film of SrZn2P2(10-11) on Ge3N4(10-10) by r2SCAN+rVV10 with HSE06 band edges → valence offset (film less substrate) 1.66 eV, conduction offset (film less substrate) -0.71 eV
film of GdScO3(100) on SrTiO3(110) by r2SCAN+rVV10 with HSE06 band edges (remark: 4f levels left out) → valence offset (film less substrate) -0.21 eV, conduction offset (film less substrate) 2.74 eV
film of cubic CdSe(100) on LaP(100) by r2SCAN+rVV10 with HSE06 band edges → valence offset (film less substrate) -0.92 eV, conduction offset (film less substrate) 0.40 eV
Y2Si2O7(110) with a NdCd(110) overlayer by r2SCAN+rVV10 (remark: this method failed a lab check: work of separation) → work of separation 1.14 J/m²
Ba0.5Pb0.5Zr0.25Sn0.75O3–LaLuO3 heterointerface, pseudomorphic on Ba0.5Pb0.5Zr0.25Sn0.75O3(001) by a dielectric-dependent hybrid + SOC → hole barrier from the first layer into the second -0.398 eV, theoretical first layer's gap 4.325 eV, theoretical second layer's gap 6.610 eV
HfRu on InGaP2(001) by r2SCAN → interface energy 0.70 J/m²
monolayer HfNBr stacked on monolayer MoSi2N4 by HSE06 with r2SCAN's spin-orbit shift → theoretical lower sheet's gap 2.396 eV, theoretical upper sheet's gap 2.972 eV
Mo3B2(100) with a TaIr3(100) overlayer by r2SCAN+rVV10 → work of separation 5.51 J/m², shortest distance across 2.17 Å, contact potential 0.61 eV
S in place of Si at the interface of MoSi2(001) on Si(110), 1.59×10¹⁴ per cm² by r2SCAN (remark: the contact is strongly strained; an idealized interface; this method failed its lab check) → energy relative to the main interface site (in place of Si, in the interior of MoSi2) 1.67 eV
GeSn (Sn fraction 0.09375)–SiGe (Ge fraction 0.78125) heterointerface, pseudomorphic on Ge(001) by HSE06 + SOC → electron barrier from the first layer into the second 0.020 eV, hole barrier from the first layer into the second 0.333 eV, theoretical first layer's gap 0.459 eV, theoretical second layer's gap 0.813 eV
TaYO4 in contact with 4H-SiC by r2SCAN (remark: a learned potential made the glass) → insulator density 6.546 g/cm³, insulator's optical permittivity 3.909
GeAsSe(001) with a TiW(100) [bcc (100)] overlayer by r2SCAN+rVV10 → shortest distance across 2.47 Å, interface dipole -1.33 eV